| Compound | Symmetry | System | Theory | Remark | Result | observed |
|---|---|---|---|---|---|---|
| SnGeIn4Se8 | R3m | neutral Se vacancy (next to 3 In and 1 Sn), 28-atom cell | AM05 | - | electronic density of states near the Fermi level (within about 0.4 eV) 0.128 states/eV per atom | - |
| NiRhF6 (nickel rhodium fluoride) | P312 | F_i^{×}, cell size N_atoms = 24 | DFT-PBEsol | - | electronic density of states near the Fermi level (within about 0.4 eV) 0.592 states/eV per atom; spin polarization P close to the Fermi level -45.01 %; net spin magnetization integrated over the cell 7.956 Bohr magnetons; maximum local spin moment 1.701 Bohr magnetons | - |
| SrPdIn3Ga intermetallic | Cm | - | DFT-r2SCAN | - | electronic density of states near the Fermi level (within about 0.4 eV) 0.363 states/eV per atom; shear modulus (VRH average) 27.46 GPa; VRH-averaged elastic modulus E 71.08 GPa; formation energy referenced to the Cmcm phases of SrPdIn4 and SrPdGa4 7.250 meV per atom; Poisson's ratio νH in the Hill approximation 0.294; vL (polycrystal) 3.622 km/s | - |
| FeCo2PtNi4 intermetallic | P4/mmm | Ag_Pt, 1-in-4 replacement | DFT-r2SCAN | - | electronic density of states near the Fermi level (within about 0.4 eV) 0.758 states/eV per atom; spin polarization P close to the Fermi level -64.24 %; net spin magnetization integrated over the cell 40.2 Bohr magnetons; maximum local spin moment 3.137 Bohr magnetons | - |
| β-molybdenum digermanide | - | Lu_Mo, 1-in-9 replacement | DFT-HSE06 | - | electronic density of states near the Fermi level (within about 0.4 eV) 0.211 states/eV per atom | - |
| Pd2InF8 (palladium indium fluoride) | C2/m | - | r²SCAN+SOC | - | electronic density of states near the Fermi level (within about 0.4 eV) 0.226 states/eV per atom | - |
| Zr3GaC2 (zirconium gallium carbide) | P6_3/mmc | Zr_Ga^{×}, cell size N_atoms = 36 | DFT-r2SCAN | - | electronic density of states near the Fermi level (within about 0.4 eV) 0.288 states/eV per atom | - |
| LaAg3Zn2 | P6/mmm | neutral Ag vacancy, 36-atom cell | DFT (LDA) | - | electronic density of states near the Fermi level (within about 0.4 eV) 0.556 states/eV per atom | - |
| Y2Pd3Ga4Al intermetallic | P-4m2 | Al_Ga^{×} (site 1 of 3), cell size N_atoms = 30 | DFT-PBEsol | doubtful: it relaxed to a cell whose proportions differ from the given one's by over 8% | electronic density of states near the Fermi level (within about 0.4 eV) 0.521 states/eV per atom | - |
| Ti6TaSiC4 | P-6m2 | neutral C vacancy (site 1 of 2), 48-atom cell | DFT-PBEsol | - | electronic density of states near the Fermi level (within about 0.4 eV) 0.496 states/eV per atom | - |
| La2WMoC3 (lanthanum tungsten molybdenum carbide) | Cm | B_C (next to 1 Mo and 1 W), 16.7% B substitution | DFT-r2SCAN | - | electronic density of states near the Fermi level (within about 0.4 eV) 0.512 states/eV per atom | - |
| Mg5VRh6 intermetallic | Cmmm | - | rev-vdW-DF2 | - | electronic density of states near the Fermi level (within about 0.4 eV) 0.488 states/eV per atom | - |
| ScHfZr6 intermetallic | Amm2 | V_Hf^{×}, cell size N_atoms = 32 | DFT-r2SCAN | - | electronic density of states near the Fermi level (within about 0.4 eV) 0.999 states/eV per atom | - |
| La2Ir4Sn3Sb (lanthanum iridium tin antimonide) | C222 | Ba_La, 1-in-6 replacement | DFT-PBEsol | - | electronic density of states near the Fermi level (within about 0.4 eV) 0.514 states/eV per atom | - |
| Hf3ZrRu4 | Pmmm | neutral H interstitial, 32-atom cell | r²SCAN+SOC | - | electronic density of states near the Fermi level (within about 0.4 eV) 0.320 states/eV per atom | - |
| LaCu6In6 | C2/m | - | r²SCAN+rVV10 | - | electronic density of states near the Fermi level (within about 0.4 eV) 0.251 states/eV per atom | - |
| ZrWMo2S8 | P-6m2 | As substituting for S (site 1 of 4), 1 in 24 | r²SCAN+D3(BJ) | doubtful: the cells may differ in a second way, such as a distortion that only some of them made, so their differences needn't come from the stated change | electronic density of states near the Fermi level (within about 0.4 eV) 0.184 states/eV per atom | - |
| Y3AuAl3Si2 (yttrium gold aluminum silicide) | P31m | V_Au^{×}, cell size N_atoms = 54 | DFT-r2SCAN | - | electronic density of states near the Fermi level (within about 0.4 eV) 0.395 states/eV per atom | - |
| Ta3RuSe8 (tantalum ruthenium selenide) | Cm | V_Ta^{×} (site 1 of 2), cell size N_atoms = 24 | rVV10 | doubtful: it relaxed to a cell whose proportions differ from the given one's by over 8% | electronic density of states near the Fermi level (within about 0.4 eV) 0.632 states/eV per atom | - |
| Y2ScNiZn2 intermetallic | P2/m | - | DFT-r2SCAN | - | electronic density of states near the Fermi level (within about 0.4 eV) 0.667 states/eV per atom; shear modulus (VRH average) 39.36 GPa; VRH-averaged elastic modulus E 100.8 GPa; formation energy referenced to the Cmmm phases of Sc3NiZn2 and Y3NiZn2 29.77 meV per atom; Poisson's ratio νH in the Hill approximation 0.280; vL (polycrystal) 4.764 km/s | - |
| TaW3SSe7 | Cm | neutral Se vacancy (site 2 of 7), 24-atom cell | r²SCAN+rVV10 | doubtful: the average over energy may be far from the value at the Fermi level itself, and can even change the other way | electronic density of states near the Fermi level (within about 0.4 eV) 0.123 states/eV per atom | - |
| FePt3 | P4/mmm | - | TASK | - | electronic density of states near the Fermi level (within about 0.4 eV) 0.639 states/eV per atom; maximum local spin moment 3.706 Bohr magnetons | FePt3 (Cu3Au type, Pm-3m): ordered moment 3.3 μB (for Fe, 0 K, saturation moment) |
| ScNi6Si6 (scandium nickel silicide) | P6/mmm | Pt_Ni, 16.7% Pt substitution | rSCAN | - | electronic density of states near the Fermi level (within about 0.4 eV) 0.428 states/eV per atom | - |
| AuAgIn4 | P4/mmm | Li substituting for Ag, 1 in 4 | DFT-r2SCAN | - | electronic density of states near the Fermi level (within about 0.4 eV) 0.326 states/eV per atom | - |
| Ti6Rh7Al16 intermetallic | Fm-3m | Mn_Ti, 1-in-6 replacement | optB88-vdW | - | electronic density of states near the Fermi level (within about 0.4 eV) 0.449 states/eV per atom | - |
| PtPd2Au intermetallic | C2/m | In_Au, 1-in-9 replacement | TM | - | electronic density of states near the Fermi level (within about 0.4 eV) 1.213 states/eV per atom | - |
| Pd5Al3 intermetallic | Pbam | Au_Pd (next to 5 Al and 7 Pd), 1-in-20 replacement | DFT-r2SCAN | - | electronic density of states near the Fermi level (within about 0.4 eV) 0.331 states/eV per atom | - |
| SrMg2SnSi (strontium magnesium tin silicide) | I4mm | Ge_Sn, 1-in-5 replacement | M06-SX | - | electronic density of states near the Fermi level (within about 0.4 eV) 0.230 states/eV per atom | - |
| Sc4AgAl3 intermetallic | Pmmm | La_Sc (next to 8 Al), 1-in-16 replacement | DFT-PBEsol | - | electronic density of states near the Fermi level (within about 0.4 eV) 0.704 states/eV per atom | - |
| TiCr2Mn intermetallic | F-43m | Sn_Cr (next to 4 Cr and 4 Ti), 1-in-16 replacement | HSE03 | - | electronic density of states near the Fermi level (within about 0.4 eV) 0.589 states/eV per atom | - |
| hcp metallic silver | P6_3/mmc | Al_Ag, 1-in-36 replacement | DFT-r2SCAN | doubtful | electronic density of states near the Fermi level (within about 0.4 eV) 0.233 states/eV per atom | - |
| Mg6RhAg2 intermetallic | P-3m1 | O_i^{×}, cell size N_atoms = 36 | DFT-HSE06 | - | electronic density of states near the Fermi level (within about 0.4 eV) 0.297 states/eV per atom | - |